1. Cs2AgF5 (P4/mmm), neutral Ag vacancy, 32-atom cell, from the pure elements: vdW-DF2 (remark: doubtful: it includes the strain energy of another functional's geometry) formation energy 4.73 eV